At the LAK on r2SCAN geometries level, a Zn atom (bonded to 4 O; 3.77 Å from the defect) at interstitial H (charge +1; as a hydroxyl; nearest metals Ga at 2.4 Å, In at 2.5 Å, In at 2.7 Å, In at 2.9 Å and In at 3.0 Å) in amorphous form of InGaZnO4 (remark: such values missed their lab check; a learned potential made the glass; the sign means little, as η is near 1) shows a ⁶⁷Zn C_Q of -42.8 MHz. At the LAK on r2SCAN geometries level, a Zn atom (bonded to 4 O at 1.89 to 2.06 Å) in amorphous In-Ga-Zn oxide (In:Ga:Zn = 3:1:2) (defect-free, quenched sample 1) (remark: such values missed their lab check; a learned potential made the glass) shows a ⁶⁷Zn C_Q of -13.8 MHz. At the HSE06 on r2SCAN geometries level, a Zn atom (bonded to 4 O; 3.92 Å from the defect) at interstitial H (charge -1; as H on metal; nearest metals Zn at 1.7 Å, Zn at 1.7 Å, Zn at 2.5 Å, Zn at 2.7 Å and Zn at 2.8 Å) in amorphous InZnO_x (In/Zn = 1/3) (remark: such values missed their lab check; a learned potential made the glass; usually not the lowest form at this charge) shows a ⁶⁷Zn C_Q of 15.2 MHz. According to LAK on r2SCAN geometries, a Zn atom (bonded to 4 O; 2.73 Å from the defect) at an O vacancy holding one H (charge -1; as H on metal; the missing O was bonded to 1 Ga and 2 Zn; nearest metals Zn at 1.8 Å, Zn at 2.1 Å, Zn at 2.7 Å, Zn at 2.7 Å and Ga at 2.9 Å) in amorphous GaZnO_x (Ga/Zn = 1/5) (remark: such values missed their lab check; a learned potential made the glass; metals trap two of the electrons, and in HSE06 such forms are almost never as stable as charge +1) has a ⁶⁷Zn C_Q of 22.0 MHz.